Calculated properties

PET-OMat-S (machine-learned potential) gives Hf2TiNiSi8 in Pm a shear modulus (Hill average) of 59.43 GPa and a Young's modulus (Hill average) of 151.2 GPa.